Calculated properties

Within r²SCAN+rVV10, a C dangling bond (backed by three Si) near the interface of Al2O3 on 4H-SiC(0001) (1.0 Å into the 4H-SiC from interface 2, the C face, (000-1), of 4H-SiC against Al2O3, total charge 0, reaction: among the atoms of C• + H2, a step that breaks C-H and Al-H and forms C-H, Al-H and Al-H) (remark: one path at one site in one model; a more direct path may be much lower; an end point may not be fully relaxed; more than one step, with one saddle converged; the same calculation in HSE06 missed its lab check) is found to have a reverse reaction barrier of 0.86 eV.

the aqueous conversion of [Ti(C4H3O5)(OH)(H2O)2] (distorted octahedral, singlet, ligand bound by 1 alcohol O and 2 carboxyl O) to [Ti(C4H5O5)(OH)3] (octahedral, singlet, ligand bound by 1 alcohol OH and 2 carboxyl O, protonated at carboxyl O and coordinated alcohol O) (balanced by liquid water; ligand, in any protonation state: L-malate) was studied in ωB97M-V/SMD//B3LYP-D4 with no outer waters (remark: not checked against measurements), where its standard free energy change ΔG° at 25 °C equals 9.7 kJ mol⁻¹.